Calculated properties

1. glassy HfOF₂, reaction HfBr2* + F* + SiBr4(g) → HfBr3* + SiFBr3(g) at a top Hf atom (originally bonded to 6 F), 1.39 nm^2 surface supercell: HSE06-D3(BJ)//r2SCAN+rVV10 (remark: not checked against measurements; a state may be metastable; one site of one small amorphous model) ligand-uptake reaction energy -0.16 eV
2. amorphous Si3N4 with 4.3 NH2 and 4.3 NH per nm², tetrakis(ethylmethylamido)hafnium adsorbed on a full inhibitor layer of acetylacetone (enol) (bound by Hacac + NH2* → C5H7O2* + NH3; 3.4 per nm²), 1.16 nm² cell: ωB97M-V//r2SCAN+rVV10 (remark: not checked against measurements; one patch of a glass that a learned potential made; the slab has a lower form) ΔE_ads for the molecularly adsorbed state (negative = stable) -0.96 eV
3. S-adsorbed Al(110) (θ = 2.2 S/nm², initially adsorbate-free surface), 0.90 nm^2 surface supercell: rev-vdW-DF2//r2SCAN+rVV10 (remark: r2SCAN+rVV10 missed its lab check on level shifts) Φ 4.40 eV, change in surface work function compared with the surface before modification 0.14 eV
4. solid Mo(C5H4tBu)2Br2, molecular crystal, P21212, Z = 2 (primitive cell): r2SCAN-D4//rev-vdW-DF2 (remark: the same calculation in rev-vdW-DF2 missed its lab check on differences between like compounds) static-lattice sublimation energy 139.0 kJ/mol, molar enthalpy of sublimation at T = 298 K 134.4 kJ/mol, D4 contribution to ΔE_sub (static) 76.4 kJ/mol
5. the reaction CH3CH2CHC* → CH3CHCHC* + H* on Co/Si-terminated CoSi(100): harmonic transition-state theory on optB88-vdW//rev-vdW-DF2 (remark: the same calculation in rev-vdW-DF2 missed its lab check on barriers) log₁₀ of the forward rate constant kf (s⁻¹) at 200 °C 7.1, log₁₀ of the forward rate constant kf (s⁻¹) at 300 °C 8.1, log₁₀ of the forward rate constant kf (s⁻¹) at 400 °C 8.7, log10 of the reverse reaction rate per site in s⁻¹ at unit coverages and 300 °C 8.7
6. gaseous GaCl2(NEtMe), name: dichloro(ethylmethylamido)gallium: ωB97M-V//ωB97X-D3(BJ) IP_vert 8.71 eV
7. amorphous In-Ga-Zn oxide (In:Ga:Zn = 1:1:2), O atom (bonded to 2 In, 1 Ga and 1 Zn; 3.78 Å from the defect) at interstitial H (charge -1; as H on metal; nearest metals Zn at 1.8 Å, In at 1.9 Å, Zn at 2.9 Å, Ga at 3.0 Å and Zn at 3.2 Å): HSE06 on r2SCAN geometries (remark: such values missed their lab check; a learned potential made the glass; usually not the lowest form at this charge; the sign means little, as η is near 1) C_Q(¹⁷O) 3.58 MHz
8. lanthanum- and gallium-doped Pca2_1 Hf₀.₅Zr₀.₅O₂ with the two dopants on 6.25% and 6.25% of the cation sites respectively and 3.12% of the O sites vacant for charge compensation, cell and ions relaxed to zero stress, single Hf₁₄Zr₁₄La₂Ga₂O₆₂ SQS cell: GGA-PBEsol (remark: not checked against measurements) lattice parameter a 5.253 Å, b lattice parameter 5.037 Å, c-axis lattice parameter 5.105 Å
9. otherwise H-terminated Si(001)-(2×1), reaction SiH2Cl2(g) → SiH2Cl* + Cl* (dissociative adsorption) at the two atoms of one dimer (bare Ge and bare Ge), periodic surface cell, 2.36 nm²: r2SCAN+rVV10 zero-point energy correction to the activation energy from the adsorbed state -0.02 eV, ZPE contribution to the saddle-point energy relative to the separated reactants -0.01 eV, zero-point vibrational contribution to ΔE_ads in the pre-reaction state 0.01 eV, difference in zero-point energy between the product and the separated reactants (product minus reactants) 0.01 eV
10. perovskite SrTiO3 with 3 Ba for Sr in 4 formula units, lowest arrangement found, (001) film at +2% biaxial strain, space group Pmm2, pseudocubic axes a ≤ b, single domain at 0 K and fixed strain: LDA (remark: the same calculation in r2SCAN+rVV10 missed its lab check; for one orientation of the dopants; the cell is polar, so this may be a frozen ferroelectric's response; omits the quantum motion that keeps real SrTiO3 non-polar) out-of-plane dielectric constant between fields of ±1 MV/cm 90.9, out-of-plane polarization change ΔP⊥ under an applied field of 1 MV/cm 7.96 μC/cm2, stored energy density at an out-of-plane field of 1 MV/cm 3.78 J/cm³
11. the reaction RhCl* + H* → Rh* + HCl* on Si-terminated MnP-type RhSi(011) (axes b < a < c): harmonic transition-state theory on RPBE//rev-vdW-DF2 log10 of the forward rate constant in site⁻¹ s⁻¹ at 200 °C and unit coverages 0.8, log10 of the forward rate constant in site⁻¹ s⁻¹ at 300 °C and unit coverages 3.1, log10 of the forward rate constant in site⁻¹ s⁻¹ at 400 °C and unit coverages 4.7, log10 of the reverse reaction rate per site in s⁻¹ at unit coverages and 300 °C 12.4
12. the aqueous equilibrium [Ni(H2O)6]²⁺ + C3H3N2⁻ ⇌ [Ni(C3H4N2)(OH)(H2O)4]⁺ + H2O, ligand, in any protonation state: imidazole: ωB97M-V/SMD//B3LYP-D4 with 12 explicit outer waters (remark: this method missed its lab check; the method's mean absolute error on like measurements is 1.8 log units) log K for binding at 25 °C 12.5, ΔrG° at 25 °C -71.6 kJ/mol
13. clean strained-Si (001) surface (2×1, +1.5% in-plane strain), reaction Sb (adatom) + Si (top layer) → Sb (top layer) + Si (adatom) (incorporation of an adatom), periodic surface cell, 2.44 nm²: rev-vdW-DF2//r2SCAN+rVV10 (remark: not checked against measurements) ΔE_inc (negative if favourable) -0.28 eV
14. CH₂CH₂OH* on Cl-precovered Rh(111), 6.0 Cl nm⁻², cell cross-section 1.01 nm^2: r2SCAN+rVV10//rev-vdW-DF2 (remark: the same calculation in rev-vdW-DF2 missed its lab check on clean surfaces; the slab's lower magnetic state isn't used) formation energy w.r.t. CH₄(g) + H₂O(g) + H₂(g) 1.52 eV, adsorption energy difference from the bare surface (positive if weaker) 0.14 eV
15. reduced-density amorphous InGaZnO₄ (ρ = 5.53 g cm⁻³), Ga atom (bonded to 5 O at 1.83 to 2.19 Å), defect-free quenched configuration #2: r²SCAN (remark: such values missed their lab check; a learned potential made the glass) ⁷¹Ga quadrupole coupling C_Q (eQV_zz/h) 25.5 MHz, asymmetry parameter of the nuclear quadrupole interaction 0.74
16. AlN, interstitial Si, in the q = +4 charge state: r²SCAN (remark: rough, as an atom is too loosely held to be harmonic) bond-stretching force constant k between Si and its nearest N neighbor 22.9 eV/Å², radial force constant kr between Si and each of the 2nd to 3rd closest neighbouring N atoms 10.7 eV/Å², spring constant along the line from silicon to the 4th closest nitrogen atom 4.6 eV/Å², bond-stretching force constant k between Si and its nearest Al neighbor 11.5 eV/Å²